Calculated properties

We ran PBEsol on rutile TiO2 ((101) film at -1% biaxial strain, space group P21/c, the ideal rutile cell's axes, single domain at 0 K and fixed strain) (remark: the same calculation in r2SCAN+rVV10 missed its lab check; functionals disagree over twofold along one direction; undoped rutile TiO2 comes out much too soft) and found that its minimum eigenvalue of the total (electronic + ionic) dielectric tensor is 266, its intermediate principal component of the diagonalized static dielectric tensor is 274 and its largest eigenvalue of the static dielectric tensor is 730. We ran r2SCAN-D4//ωB97X-D3(BJ) on the HfCl2 + O⁻ channel of DEA to gaseous HfOCl2 (remark: not checked against measurements) and found that its 0 K thermochemical threshold energy is 5.96 eV. When the reaction Rh(EtCp)(CO)2* + O* → Rh(CO)2* + cyclo[C(CH2CH3)(O)CHCHCHCH]* on Rh(111) is calculated with r2SCAN+rVV10//rev-vdW-DF2 (remark: this method puts whole depositions too far uphill; the slab's lower magnetic state isn't used), the ΔE_r (each adsorbed species calculated separately) is 0.21 eV. When the elementary step CH3CHC(O)CHCCHC* + * → CH2CHC(O)CHCCHC* + H* on Ru(0001) is calculated with optB88-vdW//rev-vdW-DF2 (remark: the same calculation in rev-vdW-DF2 missed its lab check), the reaction barrier measured from the adsorbed reactant is 0.42 eV. We ran rev-vdW-DF2//r2SCAN+rVV10 on a full inhibitor layer of 3-hexyne (bound by hexyne + H* → C6H11*) on OH-terminated wz-CoO(0001), 5.7 bridge-bonded OH per nm², a model for cobalt's native oxide (surface cell area 1.40 nm², 2.8 molecules nm⁻²) (remark: r2SCAN+rVV10 missed its lab check on layers' densities and losses; this layer may not form; this method nearly closes the oxide's gap) and found that its average reaction energy per molecule is -1.85 eV and its reaction energy of putting back the most weakly held molecule is -2.00 eV. When an O atom (bonded to 3 Ga at 1.84 to 1.97 Å) in amorphous In-Ga-O with In:Ga = 1:5 (no defects, quench #1) is calculated with LAK on r2SCAN geometries (remark: such values missed their lab check; a learned potential made the glass), the ¹⁷O QCC (C_Q) is 4.39 MHz. We ran r2SCAN+rVV10 on a Cl atom (in ClMoO2; bonded to Mo) of the adsorbed product of the step S-H* + MoO2Cl2 → S-MoO2Cl* + HCl on zinc-blende ZnS(110), with one H2S for each top Zn, a third of them split into SH and H (coverage 0.82 per nm²) (remark: the surface is metastable, as it has a lower form; the product may have lower forms) and found that its r(Cl-Mo) is 2.27 Å and its perpendicular height above the outermost heavy atom of the adsorbate-free substrate is 1.9 Å. When the substitutional Ru-Ru pair on Al sites in Al (Fm-3m) (108-atom host supercell) is calculated with r2SCAN (remark: not checked against measurements; the interaction reaches far, so further shells and periodic images may matter; may not be converged with the k-mesh; only an order of magnitude, with no vibrational entropy), the log10 of the equilibrium association constant K = [XY]/([X][Y]) in dilute solution at 100 °C (pair and free-solute concentrations per host atom) is 2.3 and the log10 of the equilibrium association constant K = [XY]/([X][Y]) in dilute solution at 400 °C (pair and free-solute concentrations per host atom) is 1.9. When the etch step (*Si)2(*SiF)SiF + H2O(g) → (*Si)2(*SiF)Si(OH) + HF(g) (H2O replacing F) on F-terminated Si(100)-(2×1) (one F per dimer atom) (in-plane cell area of 1.18 nm²) is calculated with r2SCAN+rVV10, the zero-point contribution to the activation barrier measured from the adsorbed reactant is -0.06 eV, the ZPE correction to the transition-state energy relative to the separated reactants is 0.02 eV, the ZPE correction to E_ads (before reaction) is 0.07 eV and the zero-point energy correction to the reaction energy from separated reactants to separated products is -0.03 eV. We ran r2SCAN+rVV10 on wurtzite AlN with In on 16.7% of the cation sites ((0001) film at +3% biaxial strain, one quasi-random Al40In8N48 cell, lowest unconstrained path found for polarization reversal in 48 formula units) (remark: not checked against measurements) and found that its energy barrier for polarization reversal is 79.9 meV per formula unit. We ran ωB97M-V without VV10//ωB97X-D3(BJ) on gaseous Rh(allyl)3 (name: tris(allyl)rhodium) (remark: not checked against measurements) and found that its rotationally averaged electronic polarisability in the static limit is 21.5 Å3. We ran optB88-vdW//rev-vdW-DF2 on the reaction Al(CH3)* + H* → Al* + CH4* on Co(0001) (remark: this method puts whole depositions too far uphill) and found that its ΔE_r (each adsorbed species calculated separately) is 0.68 eV.